crystal  symmetry  case  functional  remark  lattice thermal conductivity suppression (1 − κL/κL,0) at 300 K [%]  1/κ_defective − 1/κ_pristine at 300 K [m K/kW]
4H-SiC  P63mc  interstitial Mo, 4H polytype, neutral, 1e20 defects/cm³, averaged over directions  HSE06 (partly with r²SCAN force constants) + T-matrix and Boltzmann transport  the same calculation in r2SCAN missed its lab check; from a small supercell, whose images affect the defect strongly  68  4.4